RaInSb (Pnma)
functional: r2SCAN+rVV10
interband imaginary permittivity ε″ at 0.5 eV: 17
interband imaginary permittivity ε″ at 0.75 eV: 10
interband imaginary permittivity ε″ at 1 eV: 5.6
interband imaginary permittivity ε″ at 1.25 eV: 7.4
interband imaginary permittivity ε″ at 1.5 eV: 9.7
interband imaginary permittivity ε″ at 2 eV: 16

NiCu3 (Cmmm, no. 65)
functional: r2SCAN
interband imaginary permittivity ε″ at 3 eV: 7.9
interband imaginary permittivity ε″ at 5 eV: 5.8